Simulation summary

Calculations on CdSnS2 (space group I4/mcm) with DFT-PBE (remark: doubtful: it relaxed to a cell whose proportions differ from the given one's by over 8%) yield an enthalpy of formation of -0.1 eV per atom.

With DFT (LDA), we obtain for InBAsSb (space group Pmm2) (remark: doubtful: it includes the strain energy of another functional's geometry) an enthalpy of formation of 0.3 eV per atom.